According to GGA-PBEsol, Na2Sb2Te3Se [Pm] has a density of 5.300 g/cm³, a mean distance to the nearest neighbour of 2.993 Å, a lattice constant a of 7.426 Å, a lattice constant b of 4.295 Å, a lattice constant c of 7.781 Å and a β of the conventional cell of 108.4 °. At the GGA-PBEsol level, CoAg3 [Pm-3m] shows a density of 10.38 g/cm³, a mean distance to the nearest neighbour of 2.786 Å, a lattice constant a of 3.940 Å, a mean distance from Ag to its 12 nearest neighbours of 2.786 Å and a mean distance from Co to its 12 nearest neighbours of 2.786 Å. According to PBE+D3(BJ), HfSnPt2S8 [C2/m] has a density of 6.480 g/cm³, a mean distance to the nearest neighbour of 2.433 Å, a lattice constant a of 10.95 Å, a lattice constant b of 7.238 Å, a lattice constant c of 8.191 Å and a β of the conventional cell of 131.8 °. At the GGA-PBE level, Zr2SrBaO6 [Pmn21, #31] shows a density of 5.706 g/cm³, a mean distance to the nearest neighbour of 2.218 Å, a lattice constant a of 8.344 Å, a lattice constant b of 5.928 Å, a lattice constant c of 5.923 Å and a mean distance from Sr to its 8 nearest neighbours of 2.789 Å. At the PBE+D3(BJ) level, ordered Bi2Se2.5S0.5 [Pm, #6] shows a density of 7.542 g/cm³, a mean distance to the nearest neighbour of 2.862 Å, a lattice constant a of 7.140 Å, a lattice constant b of 4.124 Å, a lattice constant c of 9.733 Å and a β of the conventional cell of 104.0 °. According to GGA-PBE, Cd3ZnTe3Se [R3m] has a density of 5.467 g/cm³, a mean distance to the nearest neighbour of 2.666 Å, a lattice constant a of 9.069 Å, a lattice constant c of 11.06 Å, a mean distance from Se to its 4 nearest neighbours of 2.679 Å and a mean distance from Te to its 4 nearest neighbours of 2.808 Å. At the GGA-PBE level, Ge4CSi3 [P3m1, #156] shows a density of 4.137 g/cm³, a mean distance to the nearest neighbour of 2.269 Å, a lattice constant a of 3.779 Å, a lattice constant c of 12.55 Å, a mean distance from Ge to its 4 nearest neighbours of 2.360 Å and a mean distance from C to its 4 nearest neighbours of 2.189 Å. At the GGA-PBEsol level, GaScO3 [R3c, #161] shows a density of 5.088 g/cm³, a mean distance to the nearest neighbour of 1.960 Å, a lattice constant a of 5.173 Å, a lattice constant c of 13.74 Å, a mean distance from Sc to its 6 nearest neighbours of 2.114 Å and a mean distance from Ga to its 6 nearest neighbours of 2.022 Å. According to r²SCAN, InAlSc8La2N12 [C2/m, #12] has a density of 5.213 g/cm³, a mean distance to the nearest neighbour of 2.181 Å, a lattice constant a of 10.87 Å, a lattice constant b of 10.07 Å, a lattice constant c of 5.628 Å and a β of the conventional cell of 101.5 °. According to GGA-PBEsol, Ti2SrBaO6 [R3m, #160] has a density of 5.640 g/cm³, a mean distance to the nearest neighbour of 2.064 Å, a lattice constant a of 5.573 Å, a lattice constant c of 13.68 Å, a mean distance from Ba to its 12 nearest neighbours of 2.789 Å and a mean distance from Sr to its 12 nearest neighbours of 2.790 Å. According to GGA-PBEsol, Cd4TeSe3 [P63mc] has a density of 5.688 g/cm³, a mean distance to the nearest neighbour of 2.662 Å, a lattice constant a of 8.758 Å, a lattice constant c of 7.157 Å, a mean distance from Te to its 4 nearest neighbours of 2.795 Å and a mean distance from Se to its 4 nearest neighbours of 2.646 Å. At the GGA-PBE level, Ba4HF3Cl4 [I-42m, #121] shows a density of 4.305 g/cm³, a mean distance to the nearest neighbour of 2.869 Å, a lattice constant a of 6.281 Å, a lattice constant c of 14.64 Å, a mean distance from F to its 4 nearest neighbours of 2.680 Å and a mean distance from H to its 4 nearest neighbours of 2.684 Å.